Computed values

crystal & space group & lab value & theory & result \\
\hline
cubic CsPbBr3 & Pm-3m & a = 5.874 Å (cubic perovskite); CsPbBr3 (orthorhombic, Pnma): density 4.86 g/cm³ & r²SCAN & a-axis length 5.944 Å; crystallographic density D$_{x}$ 4.586 g cm⁻³; nearest-neighbor distance averaged over all atoms 3.218 Å; average distance from Pb to its 6 nearest neighbors 2.972 Å \\
Ti$_{2}$Pt$_{2}$GeSi & P$\bar{4}$m2 & - & PBE & a-axis length 4.202 Å; unit-cell edge length c 5.948 Å; crystallographic density D$_{x}$ 9.276 g cm⁻³; nearest-neighbor distance averaged over all atoms 2.566 Å; average distance from Pt to its 8 nearest neighbors 2.574 Å \\